DFT results

AlGaN₂ in P3m1, no. 156 ((112̄0) in-plane biaxial strain of -2%) was studied in r²SCAN, where its elastic strain energy equals 11.46 meV atom⁻¹ and its mean biaxial stress (tension positive) equals -8.453 GPa. Within GGA-PBE, B8 BaO ((0001) in-plane biaxial strain of +1%) is found to have a unit-cell parameter a of 3.850 Å, a unit cell dimension c of 6.617 Å, a ρ of 5.995 g/cm^3, a nearest-neighbor distance averaged over all atoms of 2.771 Å, a shortest bond length from Ba to its first coordination sphere of 2.771 Å and a d_max from Ba to its first coordination shell of 2.771 Å. In experiments on unstrained BaO (Fm-3m), the density is 5.992 g/cm³. Within HSE06@PBE, Ga₅Al₃Te₈ in P3m1, no. 156 is found to have a calculated bandgap of 0.8 eV. Si₄CGe₃ in Amm2, no. 38 was studied in GGA-PBEsol, where its unit-cell parameter a equals 3.682 Å, its lattice parameter b equals 7.516 Å, its unit cell dimension c equals 10.57 Å, its ρ equals 3.887 g/cm^3, its nearest-neighbor distance averaged over all atoms equals 2.202 Å and its shortest bond length from C to its first coordination sphere equals 2.096 Å. Within PET-OMat-S (machine-learned potential), Mn₂NiPdSb₂ in R3m, no. 160 is found to have an incompressibility of 106 GPa. Within GGA-PBEsol, CoNiAl2 in Cmcm is found to have a magnetic moment per atom of 0.0 μ_B/atom. Ga₂AlPAs₂ in P3m1, no. 156 ((112̄0) in-plane biaxial strain of +1.5%) was studied in r²SCAN (remark: doubtful), where its static k value equals 12. In₂NAs in P4̄m2, no. 115 was studied in GGA-PBE, where its DOS near EF (about ±0.2 eV) equals 0.146 states/eV per atom. Within PET-OMat-S (machine-learned potential), Ge₃Si₃N₈ in P6̄, no. 174 (uniaxially strained by +0.5% along [0001]) is found to have an elastic strain energy of 0.367 meV atom⁻¹ and a σ (uniaxial, tension positive) of 2.025 GPa. CuPt-ordered GaAlAs₂ was studied in GGA-PBEsol, where its calculated direct gap Eg,dir equals 0.686 eV. Within GGA-PBE, Al₂O₂Se in I4/mmm, no. 139 (remark: without LO-TO splitting) is found to have a highest phonon wavenumber at q = 0 (without LO–TO splitting) of 702 cm⁻¹. Within r²SCAN, Ti₄Pt₃CoSi₈ in Pm, no. 6 is found to have a mean atomic volume of 15 A^3/atom. Within WC, Pb₂SSe in C2/m, no. 12 (remark: doubtful) is found to have a hole effective mass (harmonic mean over directions) of 0.119 mₑ. Within PBE+D3(BJ), SnO in Pmn2₁, no. 31 is found to have a unit-cell parameter a of 3.351 Å, a lattice parameter b of 5.723 Å, a unit cell dimension c of 3.867 Å, a ρ of 6.032 g/cm^3, a nearest-neighbor distance averaged over all atoms of 2.153 Å and a shortest bond length from O to its first coordination sphere of 2.153 Å. When SnO (tetragonal, P4/nmm) is measured, the density is 6.446 g/cm³ (273 K). Within GGA-PBEsol, SiO₂ in Ima2, no. 46 ((001) in-plane biaxial strain of -1.6%) (remark: doubtful) is found to have a unit-cell parameter a of 9.666 Å, a lattice parameter b of 8.506 Å, a unit cell dimension c of 5.136 Å and a strain perpendicular to the (001) plane of -0.078 %. Within rev-vdW-DF2, NbMo₃S₇Se in Pm, no. 6 is found to have a mean atomic volume of 18 A^3/atom. CsCl-type NaCl was studied in GGA-PBE, where its maximum phonon frequency at Γ (simulation cell) equals 79.89 cm⁻¹ and its energy relative to the rock-salt phase equals 154.8 meV atom⁻¹. Within MACE-MPA-0 (machine-learned potential), Sr2HfRuO6 in I4/m (remark: without LO-TO splitting) is found to have a highest phonon wavenumber at q = 0 (without LO–TO splitting) of 730 cm⁻¹. Cd₃Se₂Te in P3̄m1, no. 164 was studied in r²SCAN, where its mean atomic volume equals 25 A^3/atom. Ti₃CN in R3̄, no. 148 was studied in GGA-PBE, where its DOS near EF (about ±0.2 eV) equals 0.726 states/eV per atom. Within GGA-PBE, CrNbCN in R3m, no. 160 is found to have a ρ of 7.058 g/cm^3, a nearest-neighbor distance averaged over all atoms of 2.102 Å, a unit-cell parameter a of 3.089 Å, a unit cell dimension c of 14.60 Å and an avg. NN distance at the Cr site (6 neighbors) of 2.130 Å. MgY₂NiAg in Cmmm, no. 65 was studied in r²SCAN (remark: doubtful: it includes the strain energy of another functional's geometry), where its formation enthalpy equals -0.3 eV per atom. TaMoCo₆ in P6̄m2, no. 187 (at 2.5 GPa) was studied in GGA-PBEsol, where its unit-cell parameter a equals 5.051 Å, its unit cell dimension c equals 4.047 Å, its ρ equals 11.71 g/cm^3, its nearest-neighbor distance averaged over all atoms equals 2.444 Å and its avg. NN distance at the Ta site (12 neighbors) equals 2.534 Å. ScAg₂ in I4/mmm, no. 139 (uniaxially strained by +1.5% along [110], zero transverse strain) was studied in r²SCAN+rVV10, where its DOS near EF (about ±0.2 eV) equals 0.390 states/eV per atom.